compound, method, "ΔSr(T = 298 K, P = 1 bar) [J/(mol K)]", reaction zero-point energy change ΔE_ZPE [kJ/mol]
"RhCl(CO) + H2S → RhH(SH)Cl(CO) (gas phase, oxidative addition)", ωB97X-D3(BJ), -144.3, 9.3
the gas-phase protolysis Ti(CH3)Cl3 + HCOOH → Ti(HCOO)Cl3 + CH4, ωB97X-D3(BJ), -31.5, 0.1